DFT results

Q: What does r2SCAN give for rhombohedral Ca2Ag9In (space group R-3m)?
A: The ε″ (interband, 0.5 eV) is 136, the ε″ (interband, 0.75 eV) is 82, the ε″ (interband, 1 eV) is 45, the ε″ (interband, 1.25 eV) is 26, the ε″ (interband, 1.5 eV) is 18 and the ε″ (interband, 2 eV) is 8.1.